- melt-quenched amorphous 87.6SnO₂·12.4Al₂O₃: r2SCAN+rVV10 (remark: a learned potential made the glass) harmonic heat capacity (500 K) 0.493 J/(g K), harmonic heat capacity (600 K) 0.512 J/(g K)
- melt-quenched amorphous La₂₀Al₂₀O₆₀: r2SCAN+rVV10 (remark: a learned potential made the glass) harmonic heat capacity (100 K) 0.189 J/(g K), harmonic heat capacity (150 K) 0.277 J/(g K), harmonic heat capacity (200 K) 0.345 J/(g K), harmonic heat capacity (250 K) 0.397 J/(g K), harmonic heat capacity (300 K) 0.435 J/(g K), harmonic heat capacity (400 K) 0.486 J/(g K)
- melt-quenched amorphous Ge₁₁Sb₃₁Se₂₅S₃₃: r2SCAN+rVV10 (remark: a learned potential made the glass) harmonic heat capacity (100 K) 0.217 J/(g K), harmonic heat capacity (150 K) 0.262 J/(g K), harmonic heat capacity (200 K) 0.286 J/(g K), harmonic heat capacity (250 K) 0.299 J/(g K), harmonic heat capacity (300 K) 0.307 J/(g K), harmonic heat capacity (400 K) 0.316 J/(g K)
- melt-quenched amorphous 57SnO₂·27ZnO·16MgO: r2SCAN+rVV10 (remark: a learned potential made the glass) harmonic heat capacity (100 K) 0.179 J/(g K), harmonic heat capacity (150 K) 0.269 J/(g K), harmonic heat capacity (200 K) 0.338 J/(g K), harmonic heat capacity (250 K) 0.390 J/(g K), harmonic heat capacity (300 K) 0.428 J/(g K), harmonic heat capacity (400 K) 0.476 J/(g K)